Simulation summary

| Formula | Space group | Case | Functional | Remark | Result |
|---|---|---|---|---|---|
| ordered In₀.₈Ga₀.₂As₀.₄Sb₀.₆(100) | Imm2, No. 44 | d_slab = 4.4 Å | DFT (LDA) | doubtful: it includes the strain energy of another functional's geometry | γ_surf 0.47 J m-2 |
| InPd₂RhSn₂Y₃ | Amm2, No. 38 | - | SevenNet-0 (machine-learned potential) | doubtful: it relaxed to a cell whose proportions differ from the given one's by over 8% | lowest optical-branch frequency at the BZ center (negative for an imaginary mode) 53.29 1/cm |
| Ba₃Cu₂O₅ | Immm, No. 71 | - | HSE12s+SOC | - | calculated bandgap 0.00 eV |
| NiPtSb₄(110) | P2/m, No. 10 | d_slab = 9.5 Å | DFT-r2SCAN | - | mean density of states in a window of roughly ±0.2 eV centred on E_F 0.319 states/eV per atom |
| Bi₂CdSn | I4̄2d, No. 122 | - | DFT-r2SCAN | - | mean density of states in a window of roughly ±0.4 eV centred on E_F 0.116 states/eV per atom |
| GaGe₃Te₄Y₈ | R3̄m, No. 166 | neutral antisite Ge on the Te sublattice (site 2 of 2), 32-atom cell, μ_i = μ_i(pure element) | PET-OMat-S (machine-learned potential) | - | defect formation energy 2.08 eV |
| Pt₃Ti₂Zr₃ | P6₃/mcm, No. 193 | - | DFT (LDA) | - | mean density of states in a window of roughly ±0.4 eV centred on E_F 1.097 states/eV per atom |
| In₅PtZr | P4/mmm, No. 123 | Fe at the Pt position, substituted fraction x = 1/4 | r2SCAN+rVV10 | - | mean density of states in a window of roughly ±0.4 eV centred on E_F 0.435 states/eV per atom; DOS spin polarization near E_F -5.65 %; maximum local spin moment 2.272 μ_B |